Computed values

- AuAg2As (Cmcm): GGA-PBE formation energy 0.03 eV per atom
- TiGeSi (F222): SevenNet-l3i5 (machine-learned potential) formation energy -0.49 eV per atom
- ordered AlSb0.5As0.5 (P-4m2), 1/1 superlattice: GGA-PBEsol formation energy -0.24 eV per atom
- CdLiB2 (P-6m2), 1/1 superlattice: GGA-PBE (remark: doubtful: it includes the strain energy of another functional's geometry) formation energy 0.23 eV per atom
- Mg2SSe (R3m): GGA-PBEsol formation energy -1.30 eV per atom
- Ba2TaSnO6 (P4/mmm), 2 + 2 superlattice: GGA-PBEsol formation energy -2.65 eV per atom
- Zr2Hf2CN3 (C2/m), 2/2 superlattice: r²SCAN formation energy -1.82 eV per atom
- TiTaMo (Imma): GGA-PBE (remark: doubtful: it includes the strain energy of another functional's geometry) formation energy -0.05 eV per atom
- ordered ZrMo0.5W0.5N2 (P-6m2), 3/3 superlattice: GGA-PBEsol (remark: doubtful: it includes the strain energy of another functional's geometry) formation energy -1.19 eV per atom
- GaAlCO (R3m), 1/1 superlattice: r²SCAN (remark: doubtful: it includes the strain energy of another functional's geometry) formation energy -0.97 eV per atom
- WMoN2 (P63/mmc): GGA-PBEsol formation energy -0.56 eV per atom
- CuPt-ordered GaAlAs2 (R3m): DFT-LDA (remark: doubtful: it includes the strain energy of another functional's geometry) formation energy -0.37 eV per atom
- Co3SiGe (P-6m2), 1/1 superlattice: PET-OMat-S (machine-learned potential) formation energy -0.16 eV per atom
- In2AlAs3 (P3m1): PET-OMat-S (machine-learned potential) formation energy -0.29 eV per atom
- Ag3Au3Sn2 (P-6m2): r2SCAN+D3(BJ) (remark: doubtful: it includes the strain energy of another functional's geometry) formation energy -0.02 eV per atom
- InSc2N3 (Immm): GGA-PBE formation energy -1.14 eV per atom
- InY2N3 (Immm): DFT-LDA (remark: doubtful: it includes the strain energy of another functional's geometry) formation energy -1.37 eV per atom
- K2SeBr3Cl3 (R-3m), 2/2 superlattice: r²SCAN formation energy -1.20 eV per atom
- GeSb2Te4, 2D sheet: PBE+D2 (remark: doubtful: it includes the strain energy of another functional's geometry) formation energy -0.05 eV per atom
- SnInAgAu (Pmm2), 1/1 superlattice: LAK (remark: doubtful: it includes the strain energy of another functional's geometry) formation energy 0.07 eV per atom
- TaWSiGe (Pmm2), 2 + 2 superlattice: MACE-MPA-0 (machine-learned potential) (remark: doubtful: it relaxed to a cell whose proportions differ from the given one's by over 8%) formation energy -0.04 eV per atom
- ordered Zr0.5Ti0.5Si0.5Ge0.5 (Pm): PET-OMAD-S (machine-learned potential) formation energy -0.86 eV per atom
- antifluorite Na2Se (Fm-3m): GGA-PBEsol formation energy -1.04 eV per atom [measured: formation enthalpy = -343 kJ/mol (cubic, 298 K)]
- Mn2SbAs (P-6m2), 3 + 3 superlattice: GGA-PBEsol formation energy -0.08 eV per atom